First-principles data

When a neutral Al atom on Ga's site in clean GaAs(001)(2×4)-β2 (lateral cell area of 2.55 nm²) is calculated with RPBE//r2SCAN+rVV10 (remark: r2SCAN+rVV10 missed its lab check), the segregation energy from the sixth atomic layer to the second atomic layer (a fourfold site) (negative if favourable) is 0.04 eV, the segregation energy from the sixth atomic layer to the second atomic layer (a threefold site) (negative if favourable) is 0.29 eV and the E_seg, 6th → 4th layer (negative if favorable) is -0.02 eV.